polar orthorhombic Hf0.5Zr0.5O2 whose cation sites are 6.25% Gd and 3.12% Ti, with 1.56% of the O sites vacant to compensate, σ = 0, Zr15Hf14Gd2TiO63 SQS (one configuration), monodomain, direction 1 = longest axis, direction 3 = +P defined from the fluorite structure | LDA (remark: not checked against measurements) | 31 component of the piezoelectric stress tensor e -0.76 C/m² | 32 component of the piezoelectric stress tensor e -1.25 C/m² | 15 component of the piezoelectric stress tensor e -0.05 C/m² | 24 component of the piezoelectric stress tensor e 0.83 C/m²